According to LDA, Ag on the Cu site in stannite MnCu2GeSe4 (site fraction 1/8) (remark: doubtful: it includes the strain energy of another functional's geometry) has a substitution energy of 0.38 eV.

According to r2SCAN, Sn on the Al site (11-fold site) in trigonal Pt2Al3 intermetallic (space group No. 164) (site fraction 1/27) has a substitution energy of 1.47 eV.

At the vdW-DF2 level, C substituting for As (site 1 of 2) in CaAsSe3 (space group P1) (1 in 6) (remark: doubtful: it includes the strain energy of another functional's geometry) shows a substitution energy of 2.74 eV.

At the HSE06 level, Ga on the Sn site in hexagonal RbSnBi intermetallic (space group No. 186) (site fraction 1/8) (remark: doubtful: it includes the strain energy of another functional's geometry) shows a substitution energy of 0.50 eV.

According to HSE06+D3(BJ), S on the At site (site 3 of 3) in monoclinic TaAt4 (space group No. 12) (site fraction 1/24) (remark: doubtful: it includes the strain energy of another functional's geometry) has a substitution energy of 0.37 eV.

At the OFR2 level, Ag on the In site in tetragonal Mg5PdIn intermetallic (space group No. 123) (site fraction 1/4) (remark: doubtful: it includes the strain energy of another functional's geometry) shows a substitution energy of 0.32 eV.

At the HSE06 level, As on the Nb site in monoclinic potassium niobium oxide KNbO3 (space group No. 6) (site fraction 1/8) (remark: doubtful: it includes the strain energy of another functional's geometry) shows a substitution energy of 6.90 eV.

At the PBEsol level, Mo on the Si site in A15 V3Si (space group No. 223) (site fraction 1/8) shows a substitution energy of 1.71 eV.